We ran r²SCAN + T-matrix on the H interstitial in 4H-SiC (4H polytype, charge state +1) (remark: not checked against measurements; the defect's scattering is probably a little low; a weak resonance can come from the cell's size; rough, as an atom is too loosely held to be harmonic) and found that its ν_res for phonon scattering is 4.1 THz.
When interstitial Cr in C (Fd-3m) (neutral) is calculated with PBEsol (partly with r²SCAN force constants) + T-matrix (remark: not checked against measurements; from a small supercell, whose images affect the defect strongly; rough, as a distortion around the defect is nearly unstable), the ν_res for phonon scattering is 3.9 THz.
We ran r²SCAN + T-matrix on a Fe substitutional on B in c-BN (neutral charge state, spin magnetic moment 5 μB) (remark: not checked against measurements; leaves out scattering by the defect's spin or reorientation) and found that its ν_res for phonon scattering is 7.3 THz.
When an As substitutional on P in zincblende AlP (uncharged) is calculated with PBEsol (partly with r²SCAN force constants) + T-matrix (remark: not checked against measurements), the ν_res for phonon scattering is 2.8 THz.
When a Co substitutional on Al in wurtzite AlN (neutral charge state, spin magnetic moment 4 μB) is calculated with r²SCAN + T-matrix (remark: not checked against measurements; leaves out scattering by the defect's spin or reorientation), the ν_res for phonon scattering is 4.7 THz.
When substitutional N in diamond cubic Si (Fd3̄m) (net charge -1, off-centre N in the optimised geometry) is calculated with r²SCAN + T-matrix (remark: not checked against measurements), the ν_res for phonon scattering is 2.9 THz.